reaction Ru(dmbd)(CO)3* → Ru(CO)3* + dmbd* on Ru(0001) precovered with 5.0 O per nm², 1.59 nm² cell, dmbd: 2,3-dimethylbutadiene | r2SCAN+rVV10//rev-vdW-DF2 (remark: the same calculation in rev-vdW-DF2 missed its lab check on clean surfaces' barriers; the layer rearranges into a higher form than its reference, and a lower one may exist; a lower path may have been missed; only an estimate, as no saddle converged; further bonds break past the saddle) | barrier height from the adsorbed reactant to the transition state 2.08 eV | transition-state energy referenced to the vapour-phase reactant -1.42 eV
zinc-blende boron monoarsenide, substitutional C on the B site (CB), charge state q = 0, spin S = 1/2 | r2SCAN + T-matrix and Boltzmann transport (remark: this method missed its lab check; leaves out scattering by the defect's spin or reorientation; rough, as its electronic state depends on the k-points; sensitive to a small gap between the defect's levels) | defect concentration giving ΔκL/κL,0 = −10% at 300 K 1.1e+18 cm^-3 | defect concentration giving ΔκL/κL,0 = −50% at 300 K 1.1e+19 cm^-3
zinc-blende SiGe, substitutional Tc on the Si site (TcSi), alloy with ordered site occupancy, spin-only moment 2 μ_B at charge state +1, 1 μ_B at charge state 0 | HISS (remark: such values missed their lab check) | Franck–Condon energy EFC in final charge state +1, from the ground-state geometry of initial charge state 0 0.08 eV | HR factor, q = +1, starting at the q = 0 geometry 3.3 | energy of the effective phonon mode at charge +1, 1D configuration coordinate for the +1/0 transition 24 meV | Franck–Condon energy EFC in final charge state 0, from the ground-state geometry of initial charge state +1 0.09 eV | HR factor, q = 0, starting at the q = +1 geometry 3.3 | energy of the effective phonon mode at charge 0, 1D configuration coordinate for the +1/0 transition 26 meV
tetragonal HfO2 (P42/nmc), on a (101) polar-phase template at -2% epitaxial strain, each phase in its own minimum-energy orientation | r2SCAN+rVV10 | mass density 10.786 g/cm3 | effective frequency of the polar lattice vibrations 193 cm⁻¹
B_i at the Σ3(111)[1-10] STGB in bcc Mo, GB doped with 1 B per 0.17 nm², tension along z (GB normal) at 0 K, εxx = εyy = 0, 30-site bicrystal, min. width 4.5 Å, inter-GB distance 14 Å, εzz referred to the undoped bicrystal length, σzz > 0 for tension | RPBE | normal component of stress at 0% extension -8.4 GPa | normal component of stress at 3% extension 3.1 GPa | normal component of stress at 6% extension 12.3 GPa | normal component of stress at 9% extension 19.5 GPa | normal component of stress at 12% extension 24.7 GPa | normal component of stress at 15% extension 28.4 GPa
beta-Si3N4 [P63/m], interstitial Ta, charge +3, spin 1, about S6 symmetry, nucleus: Si with 4 N at 1.72 to 1.75 Å, 4.55 Å from the atom with the most spin, mean of 6 alike | HSE06 (remark: the isotropic part lacks core polarization) | Fermi-contact hyperfine coupling a for silicon-29 -0.38 MHz | silicon-29 dipolar hyperfine coupling constant (A∥ − A_iso)/2 -0.13 MHz
wurtzite indium mononitride, substitutional W on the In site (WIn), μ_W = -1.09 eV and μ_In = 0 eV, referenced to the elements | r2SCAN with HSE06 band edges (remark: an unsure finite-size correction; not checked against measurements) | E_f(q = +3, EF = E_VBM) -3.50 eV | midgap formation energy -2.48 eV
(001)-oriented monoclinic HfO2 between two (111)-oriented TiN electrodes, Ti atom (bonded to 1 O at 2.00 Å and 3 N at 2.01 to 2.09 Å; in the electrode's outer plane) in a stack | r²SCAN (remark: one small model of the interface) | ground-state atoms-in-molecules (AIM) charge on Ti 1.23 e
ScAl7N8 [Cm], interstitial Ti (Ti_i), atomically ordered alloy, growth limit most favourable to defect formation, titanium chemical potential of -0.99 eV measured from the element | r2SCAN with HSE06 band edges (remark: a lower state may be missing; the host itself is unstable; the chemical potentials are unsure; not checked against measurements) | E_f(q = +2, EF = E_VBM) -0.64 eV | E_f(q = +1, EF = E_VBM) 3.10 eV | E_f(q = 0, EF = E_VBM) 7.80 eV | E_f(q = -1, EF = E_VBM) 12.89 eV | E_f(q = -2, EF = E_VBM) 18.13 eV | E_f(q = -3, EF = E_VBM) 23.33 eV
beta-Ga2O3 [C2/m], C migration by the interstitial mechanism, path: the lowest for long-range travel along one line, charge +4 | HSE06 (remark: a rival form or path lies close; not checked against measurements) | ΔVm (> 0 if the migration barrier rises under compression) -0.7 Å^3 | rate of change of the diffusion barrier with equibiaxial tensile strain in the (001) plane 13 meV/% | strain derivative of the migration barrier for uniaxial stress along [100] (tensile strain positive) 6 meV/%
HfCl4 adsorbed on TiN(111), with a full layer of O in the places of the next N, and H on one O in three, coverage 1.08 per nm², intact | r2SCAN+rVV10 (remark: not checked against measurements; an idealized termination) | E_slab+ads − E_slab − E_ads,free -1.36 eV
gaseous TiHCl3 | PBE0-D3(BJ) | Ti-H bond distance, center to ligand 1.659 Å | Ti-Cl bond distance, center to ligand 2.163 Å | intrinsic atomic orbital charge on the central Ti 1.16 e | q(Ti) of the central atom from Bader analysis 1.99 e